Computed values

| Compound | Space group | Method | Remark | Result |
|---|---|---|---|---|
| Ac3GaBr3 | Pm-3m | r²SCAN | - | Drude plasma frequency calculated with r2SCAN 2.56 eV; electrical resistivity of a square nanowire 8 nm wide at room temperature (r2SCAN) 101.1 μΩ-cm; phonon-limited electrical resistivity at 77 K from the Ziman formula 8.79 μΩ-cm; r2SCAN relative temperature coefficient of the electron-phonon resistivity, d(ln ρ)/dT, at room temperature 0.34 % per K; r2SCAN Drude scattering time τ at room temperature 17.5 fs; ratio of the largest to the smallest principal resistivity calculated with r2SCAN 1 |
| TiZrBa2S6 | P2_1/c | r²SCAN+rVV10 | without LO-TO splitting | ω_max(Γ) 428 cm⁻¹ |
| BeSi2O5 | P2/c | r²SCAN | - | crystallographic density D_x 2.60 g/cm^3; atomization energy per atom 6.40 eV atom⁻¹ |
| Pd5ScH4 | C2 | r²SCAN | - | calculated E_g 0.0 eV |
| AgLi4I | R-3m | r²SCAN+rVV10 | - | formation enthalpy -0.4 eV atom⁻¹ |
| monoclinic ThC2 | - | r²SCAN, from the optical spectrum | - | plasma frequency of the conduction electrons 5.89 eV |
| Pd2O | Pn-3m | HSE06 with spin-orbit coupling | - | HSE06+SOC band gap 0.00 eV; topological bandgap E_g,topo (HSE06) 0.00 eV |
| SrBa5C12O12N12 | R3 | HSE | - | calculated E_g 6.0 eV |